{"compound": "monoclinic Nd4Cu2O7", "space_group": "C2/m", "method": "DFT-r2SCAN", "hole eff. mass (c direction) [mₑ]": 1.6, "hole effective mass along [010] [mₑ]": 3.4}
{"compound": "orthorhombic Ag6ZnSn", "space_group": "Amm2", "method": "DFT-r2SCAN", "K0 [GPa]": 94}